When Fe6 cluster on Ru(0001) (lowest flat-lying form) is calculated with r2SCAN+rVV10 (remark: its magnetic state differs between methods), the minimum Fe–Fe distance within the cluster is 2.55 angstrom, the shortest distance to a surface Ru atom is 2.43 angstrom, the q$_{B}$(cluster) is 1.61 e, the sum of the Hirshfeld spin moments of the cluster atoms is 20.1 μ_B and the adhesion energy relative to the free cluster frozen in its supported geometry (positive = bound) is 17.61 eV.